Computed values

Si2Te (Pmmn) / vdW-DF-cx / magnetization M: 0.00 μ_B/atom
Y<sub>2</sub>MnO<sub>4</sub>(AsO<sub>4</sub>) (I-4m2) / r²SCAN / largest atom-resolved magnetic moment: 1.44 Bohr magnetons / magnetization: 0.00 T / FM stabilisation energy against the most favourable competing order: -1 meV per magnetic atom
stannite CCdTS / r²SCAN / mass per unit volume: 4.77 g/cm³ / decomposition energy (negative if stable): 6 meV per atom / cohesive energy (E<sub>coh</sub>): 3.52 eV/atom [expt.: density = 4.77 g/cm³ (tetragonal, calculated from X-ray cell)]
MgZn<sub>2</sub>Te<sub>3</sub> (magnesium zinc telluride) (Cc) / r2SCAN+rVV10 / r2SCAN Boltzmann-transport lattice thermal conductivity κ<sub>l</sub> along the best-conducting direction at room temperature: 12.36 W/m-K
magnesium aluminum oxide spinel (Fd-3m), gap: HSE06 / the Bethe-Salpeter equation (on r2SCAN's bands) / BSE-calculated electron–hole binding energy of the lowest-lying spin-singlet exciton: 0.602 eV / energy separation from S<sub>1</sub> to the first bright excitonic state: 0.000 meV / splitting between the lowest singlet and the first non-dark singlet: 0.000 meV / total oscillator strength of the first bright excitonic transition: 8.29 per nm³ / oscillator strength f of the lowest-energy bright exciton, maximized over light polarization: 8.3 per nm³ / ΔE<sub>ST</sub>: 95.8 meV
CaPdCu intermetallic (Pnma) / r²SCAN / volume per atom: 19.0 Å^3/atom
TaMo2O6 (P42/mnm) / r²SCAN / mass per unit volume: 7.50 g/cm³ / decomposition energy (negative if stable): 56 meV per atom / cohesive energy (E<sub>coh</sub>): 6.41 eV/atom
Nb2InC MAX phase (P63/mmc), (0001) surface / r²SCAN / surface formation energy: 1.91 J/m²
LuCu<sub>2</sub> intermetallic (I4/mmm) / r²SCAN / mass per unit volume: 10.23 g/cm³ / decomposition energy (negative if stable): 64 meV per atom / cohesive energy (E<sub>coh</sub>): 4.23 eV/atom / electronic DOS g(E<sub>F</sub>): 0.34 per eV per atom
Sc<sub>2</sub>CuSe (scandium copper selenide) (Cmcm), temperature: 300 / Boltzmann equation in PET-MAD, on a structure that the potential relaxed and DFT didn't (remark: without scattering by electrons; metallic, and in good metals electrons carry most of the heat; the lattice part leaves out scattering by electrons, so may be too high) / direction-averaged lattice thermal conductivity at room temperature from the phonon BTE with a machine-learning interatomic potential: 7.15 W/m-K / lattice thermal conductivity (LTC) along the highest-LTC direction, MLFF-based BTE, 300 K: 9.37 W/m-K / κ<sub>L</sub> along the lowest-κ direction at room temperature (MLIP, BTE): 4.06 W/m-K / anisotropy factor κ<sub>lat</sub>(max)/κ<sub>lat</sub>(min) at room temperature from the BTE with MLIP force constants: 2.31 / orientation-averaged phonon thermal conductivity at room temperature excluding phonon-isotope scattering (BTE with MLIP force constants): 7.33 W/m-K / aa component of the lattice thermal conductivity tensor at room temperature (phonon Boltzmann equation, ML interatomic potential): 8.02 W/m-K
Zr<sub>3</sub>PbO (zirconium lead oxide) (Cmcm) / r²SCAN / incompressibility: 136 GPa
SrCaO2 (P4/mmm) / Boltzmann equation in r2SCAN / max/min LTC anisotropy at room temperature (DFT-r2SCAN + BTE): 1.12 / lattice thermal conductivity along the least conductive direction at room temperature (BTE, r2SCAN): 6.28 W/m-K / r2SCAN average phonon linewidth-to-frequency ratio at room temperature: 6.4 % / orientation-averaged phonon thermal conductivity at room temperature from r²SCAN Boltzmann transport calculations: 6.80 W/m-K
nickel(II) tungstate (P2/c) / HSE / Λ<sub>50</sub> at room temperature (phonon BTE, HSE06): 30.4 nm / fractional four-phonon scattering rate Γ<sub>4</sub>/Γ<sub>tot</sub> of heat-carrying phonons at room temperature from the HSE06 Boltzmann transport equation (BTE): 3.8 % / increase in lattice thermal conductivity on isotopic purification at room temperature (HSE06): 0.76 %
V<sub>4</sub>O<sub>9</sub> (vanadium oxide) (Pnma), (100) surface plane / r²SCAN / vacuum work function: 6.41 eV
Fe<sub>2</sub>Rh<sub>5</sub>Si (iron rhodium silicide) (P4/mmm) / r²SCAN / volume per atom: 13.3 Å^3/atom
K<sub>3</sub>Tl<sub>3</sub>Bi<sub>2</sub> intermetallic (Cmcm), (110) surface plane / r²SCAN / surface formation energy: 0.22 J/m²
calcium cyanamide (R-3m) / HSE06, without spin-orbit coupling / calculated bandgap of the photodiode absorber: 4.82 eV
Cu2HgSiSeS3 (Cm), temperature: 300 / Boltzmann equation in the hybrid HSE06 / average lattice thermal conductivity at room temperature from the Boltzmann transport equation (HSE06): 1.67 W/m-K / lattice contribution to the thermal conductivity at room temperature, minimized over direction (Boltzmann equation, HSE06 hybrid functional): 1.05 W/m-K / ratio of maximum to minimum directional lattice thermal conductivity at room temperature from the Boltzmann transport equation with HSE06: 1.91 / HSE06-BTE average phonon linewidth normalized by frequency at room temperature: 4.27 %
Mn<sub>5</sub>Ga intermetallic (Cmmm) / r²SCAN / shear modulus: 42 GPa / Young's modulus: 108 GPa
Sc<sub>2</sub>NiGaGe<sub>5</sub> (scandium nickel gallium germanide) (Amm2) / r²SCAN / volume per atom: 17.6 Å^3/atom
zinc-blende ZnTe, temperature: 300 / r2SCAN+rVV10 / r2SCAN Boltzmann-transport lattice thermal conductivity κ<sub>l</sub> along the best-conducting direction at room temperature: 20.56 W/m-K / mean κ<sub>lat</sub> at room temperature with no phonon–isotope scattering (r2SCAN phonon BTE): 21.50 W/m-K / 4-phonon to total scattering rate ratio for heat-carrying modes (phonon BTE, r2SCAN, 300 K): 27.0 % / phonon mean-free-path at a normalised accumulated thermal conductivity of 0.5 at room temperature (Peierls–Boltzmann equation, r²SCAN): 457.7 nm / lattice thermal conductivity κ<sub>a</sub> at room temperature from r2SCAN BTE calculations: 20.56 W/m-K / b-axis lattice thermal conductivity at room temperature from the Boltzmann transport equation with r2SCAN: 20.56 W/m-K [expt.: thermal conductivity = 0.18 W/(cm K) (300 K, lattice part)]
garnet-type Ca<sub>3</sub>In<sub>2</sub>Si<sub>3</sub>O<sub>12</sub> / r2SCANh / calculated smallest direct gap: 5.52 eV / mass per unit volume: 4.47 g/cm³ / decomposition energy (negative if stable): -22 meV per atom
OsAs<sub>4</sub> (osmium arsenide) (C2/m) / r²SCAN / incompressibility: 127 GPa
Cd2SeS (I-42d) / r²SCAN / calculated E<sub>gap</sub>: 1.25 eV